The point defect Ru_{Hf} in m-HfO₂ (μ_tot(q = -2) = 0 μB, μ_tot(q = -3) = 1 μB) was studied in HISS (remark: a lower electronic state was found; one charge is never the lowest (negative U); the host also self-traps holes; such values missed their lab check), where its classical (Franck-Condon) emission energy for radiative hole capture at charge -3 equals 3.41 eV.